Simulation summary

C9H10N2S (P-1) was studied in r²SCAN+rVV10, where its elastic constant (C45) equals -3.3 GPa, its elastic constant (C46) equals -1.2 GPa and its elastic constant (C56) equals 0.4 GPa. C8H11NO3S2 (P-1, No. 2) was studied in r²SCAN+rVV10, where its elastic constant (C11) equals 27.1 GPa, its elastic constant (C12) equals 4.6 GPa, its elastic constant (C13) equals 4.4 GPa, its elastic constant (C22) equals 17.5 GPa, its elastic constant (C23) equals 9.1 GPa and its elastic constant (C33) equals 23.2 GPa. Sr2BiPdO6 (P21/c) was studied in r²SCAN, where its elastic constant (C44) equals 62.9 GPa, its elastic constant (C55) equals 53.0 GPa, its elastic constant (C66) equals 73.8 GPa, its elastic constant (C15) equals -2.0 GPa, its elastic constant (C25) equals -0.8 GPa and its elastic constant (C35) equals 2.2 GPa. Cu2Au4Al (I4/mmm) was studied in r²SCAN, where its elastic constant (C11) equals 171 GPa, its elastic constant (C12) equals 123 GPa, its elastic constant (C13) equals 128 GPa, its elastic constant (C33) equals 144 GPa, its elastic constant (C44) equals 62.6 GPa and its elastic constant (C66) equals 46.6 GPa. Within r²SCAN, Mg3P4Ru5 (Pm, No. 6) is found to have an elastic constant (C11) of 249 GPa, an elastic constant (C12) of 107 GPa, an elastic constant (C13) of 111 GPa, an elastic constant (C22) of 262 GPa, an elastic constant (C23) of 155 GPa and an elastic constant (C33) of 328 GPa. Sr11Cd6Sb12 (C2/m) was studied in r²SCAN+rVV10, where its elastic constant (C11) equals 73.0 GPa, its elastic constant (C12) equals 26.1 GPa, its elastic constant (C13) equals 17.9 GPa, its elastic constant (C22) equals 87.4 GPa, its elastic constant (C23) equals 18.5 GPa and its elastic constant (C33) equals 69.9 GPa. NbSnTi6 (Amm2, No. 38) was studied in r²SCAN, where its elastic constant (C11) equals 166 GPa, its elastic constant (C12) equals 115 GPa, its elastic constant (C13) equals 54.0 GPa, its elastic constant (C22) equals 147 GPa, its elastic constant (C23) equals 87.9 GPa and its elastic constant (C33) equals 196 GPa. CoRhZr2 (Pmn21, No. 31) was studied in r²SCAN, where its elastic constant (C44) equals 44.3 GPa, its elastic constant (C55) equals 51.5 GPa and its elastic constant (C66) equals 65.4 GPa. Within r²SCAN, tricobalt tetraselenide (C2/m, No. 12) is found to have an elastic constant (C11) of 136 GPa, an elastic constant (C12) of 67.8 GPa, an elastic constant (C13) of 37.6 GPa, an elastic constant (C22) of 196 GPa, an elastic constant (C23) of 49.8 GPa and an elastic constant (C33) of 157 GPa. Within r²SCAN, FGaO4S (C2/c, No. 15) is found to have an elastic constant (C46) of 1.0 GPa. Within r²SCAN, SrMg8Ag4 (I4/mmm) is found to have an elastic constant (C11) of 99.4 GPa, an elastic constant (C12) of 20.0 GPa, an elastic constant (C13) of 29.2 GPa, an elastic constant (C33) of 98.9 GPa, an elastic constant (C44) of 12.1 GPa and an elastic constant (C66) of 14.6 GPa. Within r²SCAN, K4Zr5O12 (P-3m1) is found to have an elastic constant (C11) of 244 GPa, an elastic constant (C12) of 97.6 GPa, an elastic constant (C13) of 81.0 GPa, an elastic constant (C33) of 247 GPa, an elastic constant (C44) of 42.0 GPa and an elastic constant (C14) of 7.6 GPa. CaF8Y2 (Fmm2, No. 42) was studied in r²SCAN (remark: elastically unstable), where its elastic constant (C44) equals 11.6 GPa, its elastic constant (C55) equals -12.0 GPa and its elastic constant (C66) equals 36.7 GPa. Ag9BaZn3 (C2/m, No. 12) was studied in r²SCAN, where its elastic constant (C11) equals 128 GPa, its elastic constant (C12) equals 55.6 GPa, its elastic constant (C13) equals 61.5 GPa, its elastic constant (C22) equals 96.8 GPa, its elastic constant (C23) equals 66.5 GPa and its elastic constant (C33) equals 104 GPa. Within r²SCAN+rVV10, C14H20N2O (P-1, No. 2) is found to have an elastic constant (C24) of 2.8 GPa, an elastic constant (C25) of -0.7 GPa, an elastic constant (C26) of -4.6 GPa, an elastic constant (C34) of -0.6 GPa, an elastic constant (C35) of 1.4 GPa and an elastic constant (C36) of 1.6 GPa. Ge2PRu3Sc3 (P-62m, No. 189) was studied in r²SCAN, where its elastic constant (C11) equals 302 GPa, its elastic constant (C12) equals 102 GPa, its elastic constant (C13) equals 107 GPa, its elastic constant (C33) equals 249 GPa and its elastic constant (C44) equals 115 GPa. CrRh5 (Cmmm) was studied in r²SCAN, where its elastic constant (C44) equals 187 GPa, its elastic constant (C55) equals 196 GPa and its elastic constant (C66) equals 184 GPa. AsNbNi (Pnma, No. 62) was studied in r²SCAN, where its elastic constant (C44) equals 94.0 GPa, its elastic constant (C55) equals 74.9 GPa and its elastic constant (C66) equals 86.7 GPa. Within r²SCAN, Al2Si2O7 (C2/m) is found to have an elastic constant (C46) of -21.4 GPa. In2La3Pd4 (C2/m, No. 12) was studied in r²SCAN, where its elastic constant (C44) equals 32.2 GPa, its elastic constant (C55) equals 23.6 GPa, its elastic constant (C66) equals 20.9 GPa, its elastic constant (C15) equals -2.5 GPa, its elastic constant (C25) equals -0.8 GPa and its elastic constant (C35) equals 8.9 GPa. Within r²SCAN, Co3ErGa2 (P6/mmm, No. 191) is found to have an elastic constant (C11) of 222 GPa, an elastic constant (C12) of 106 GPa, an elastic constant (C13) of 85.0 GPa, an elastic constant (C33) of 233 GPa and an elastic constant (C44) of 60.5 GPa. Within r²SCAN, Al11CuY (C2/m, No. 12) is found to have an elastic constant (C44) of 44.3 GPa, an elastic constant (C55) of 30.9 GPa, an elastic constant (C66) of 26.5 GPa, an elastic constant (C15) of -3.5 GPa, an elastic constant (C25) of -3.5 GPa and an elastic constant (C35) of -1.2 GPa. Within r²SCAN, In3O2Sr7 (Cmmm, No. 65) is found to have an elastic constant (C44) of 33.6 GPa, an elastic constant (C55) of 34.9 GPa and an elastic constant (C66) of 34.1 GPa. Cr7Se8 (C2/m, No. 12) was studied in r²SCAN, where its elastic constant (C11) equals 134 GPa, its elastic constant (C12) equals 52.9 GPa, its elastic constant (C13) equals 50.0 GPa, its elastic constant (C22) equals 121 GPa, its elastic constant (C23) equals 60.3 GPa and its elastic constant (C33) equals 119 GPa. La2Si2Y (P4/mbm, No. 127) was studied in r²SCAN, where its elastic constant (C11) equals 121 GPa, its elastic constant (C12) equals 38.1 GPa, its elastic constant (C13) equals 43.4 GPa, its elastic constant (C33) equals 115 GPa, its elastic constant (C44) equals 57.8 GPa and its elastic constant (C66) equals 38.5 GPa. Within r²SCAN+rVV10, alpha-zirconium nitride bromide is found to have an elastic constant (C44) of 10.9 GPa, an elastic constant (C55) of 15.0 GPa and an elastic constant (C66) of 80.7 GPa. Within r²SCAN, Ta2RhIrSn2 (Pm) is found to have an elastic constant (C46) of 6.6 GPa. Within r²SCAN, MoCrRh4 (Amm2) is found to have an elastic constant (C44) of 119 GPa, an elastic constant (C55) of 92.4 GPa and an elastic constant (C66) of 116 GPa. Ti4V2Mo5 (P-1) was studied in r²SCAN, where its elastic constant (C45) equals 7.6 GPa, its elastic constant (C46) equals -13.4 GPa and its elastic constant (C56) equals 1.5 GPa. C22H34CoN2O20Zn (P-1) was studied in r²SCAN+U+rVV10, where its elastic constant (C45) equals -3.2 GPa, its elastic constant (C46) equals 3.2 GPa and its elastic constant (C56) equals -0.4 GPa. Within r²SCAN+rVV10, C22H24N4O4Zn (P-1, No. 2) is found to have an elastic constant (C45) of 9.7 GPa, an elastic constant (C46) of -8.6 GPa and an elastic constant (C56) of -8.5 GPa. C12HNF10 (C2, No. 5) was studied in r²SCAN+rVV10, where its elastic constant (C46) equals 4.0 GPa.